DFT results

We ran DFT (PBEsol) on VPd6Au2 [C2/m] and found that its average of the 12 shortest interatomic distances from the V site is 2.737 Å.